DFT results

Crystal, Case, Theory, Ag-P distance [Å]
gaseous Ag(PMe3)⁺, "singlet, cation of: (trimethylphosphine)silver", ωB97X-D3(BJ), 2.374